| Formula | Symmetry | Functional | Remark | Formation energy [eV atom⁻¹] |
|---|---|---|---|---|
| NbSn2Se5S | Cm | r2SCAN+D3(BJ) | - | -0.60 |
| Nb6VPt | I4/mmm, tetragonal | r2SCAN+SOC | doubtful: it includes the strain energy of another functional's geometry | -0.18 |
| RuPd2Pt6 | Immm | DFT-r2SCAN | doubtful | 0.02 |
| CaZrP2O8 | C2/m, monoclinic | DFT-PBEsol | - | -2.90 |
| Ti2AlN | P63/mmc | DFT (LDA) | doubtful: it includes the strain energy of another functional's geometry | -1.46 |
| Zn2Cd4S5Se | P1 | r2SCAN+D3(BJ)-ATM | - | -0.88 |
| HfCrS2Te2 | P2/m | rev-vdW-DF2 | - | -0.78 |
| SrRh2Ga2 | Fddd, orthorhombic | vdW-DF-cx | doubtful: it includes the strain energy of another functional's geometry | -0.66 |
| Ag4Pt5 | I4/mmm, tetragonal | DFT-PBEsol | - | 0.05 |
| NaLiH6Si4O12 | Cc, monoclinic | DFT (LDA) | doubtful: it includes the strain energy of another functional's geometry | -2.36 |
| NbVMoSi | Ama2, orthorhombic | PET-OMat-S (machine-learned potential) | - | -0.38 |
| K3OBr | P4/mbm, tetragonal | DFT-r2SCAN | - | -1.54 |